{"formula": "gas-phase reaction BH2I → BHI + H", "xc": "ωB97M-V//PBE0-D3(BJ)", "remark": "not checked against measurements", "BDE_298 [kJ mol⁻¹]": 439.0, "reaction Gibbs free energy at 298 K and 1 bar [kJ mol⁻¹]": 403, "reaction Gibbs free energy at 500 K and 1 bar [kJ mol⁻¹]": 378, "reaction Gibbs free energy at 700 K and 1 bar [kJ mol⁻¹]": 352}
{"formula": "the gas-phase reaction CoCl2(C2H4) → CoCl2 + C2H4", "xc": "ωB97M-V//PBE0-D3(BJ)", "remark": "this method missed its lab check", "BDE_298 [kJ mol⁻¹]": 42.7, "reaction Gibbs free energy at 298 K and 1 bar [kJ mol⁻¹]": 9, "reaction Gibbs free energy at 500 K and 1 bar [kJ mol⁻¹]": -15, "reaction Gibbs free energy at 700 K and 1 bar [kJ mol⁻¹]": -39}
{"formula": "gas-phase reaction Mo(CO)5(PMe3) → Mo(CO)5 + PMe3", "xc": "r2SCAN-D4//PBE0-D3(BJ)", "remark": "this method missed its lab check", "BDE_298 [kJ mol⁻¹]": 191.2}
{"formula": "the gas-phase reaction GeCl3(NC4H8) → GeCl3 + NC4H8", "case": "NC4H8: pyrrolidino", "xc": "ωB97M-V//PBE0-D3(BJ)", "remark": "not checked against measurements", "BDE_298 [kJ mol⁻¹]": 293.3, "reaction Gibbs free energy at 298 K and 1 bar [kJ mol⁻¹]": 237, "reaction Gibbs free energy at 500 K and 1 bar [kJ mol⁻¹]": 196, "reaction Gibbs free energy at 700 K and 1 bar [kJ mol⁻¹]": 155}